Simulation summary

Task: estimate the MACE-MPA-0 (machine-learned potential) result for GePt4Si3 (Pm) (uniaxial [010] strain of +0.5%).
Answer: strain energy 0.151 meV per atom and uniaxial stress σ (positive in tension) 0.617 GPa